clean Mo(110), N atom (bonded to 2 C and Si, and to Mo of the surface) of intact adsorbed SiMe3(NEt2), adsorbed at an areal density of 0.89/nm² by PBEsol ΔSCF on r2SCAN+rVV10 geometries (remark: its lab check passed, but had no case like this) -> N 1s core-electron binding energy (CEBE) from E_F on a scale anchored to one measured line 399.40 eV
diamond-cubic Ge [Fd-3m], vacancy of Ge, at the measured lattice, charge -4 by r2SCAN meta-GGA (remark: such values missed their lab check; one k-point can split like atoms by about 0.3 eV) -> Ge 2p E_B(defective) − E_B(pristine) in the initial-state picture for an atom 1.8 Å from the defect centre -1.09 eV, average change in germanium 2p binding energy from its perfect-crystal value for 3 atoms 2.0 Å from the defect center (initial-state approximation) -1.25 eV, average change in germanium 2p binding energy from its perfect-crystal value for 3 atoms 3.8 Å from the defect center (initial-state approximation) -0.90 eV, average change in germanium 2p binding energy from its perfect-crystal value for 9 atoms 3.9 Å from the defect center (initial-state approximation) -0.89 eV
Si(100)-(2×1) surface with every surface dimer terminated by one H per atom, etch step F2(g) → F (on a further Si and a further Si) + F (on the site's own Si), with the surface's Si-Si and Si-Ge parted (the first reaction of F2 near the Si-Ge back bond of (*Ge)2(*GeH)SiH; Ge in place of three of the site's Si neighbours), 1.18 nm² slab cell by r2SCAN+rVV10 -> zero-point energy correction to the reaction energy, from separated reactants to product 0.04 eV
the gas-phase dissociation TiF → Ti + F by r2SCAN-D4//ωB97X-D3(BJ) (remark: not checked against measurements; a ground state's spin is unsure) -> energy required to break the bond at T = 0 K 6.57 eV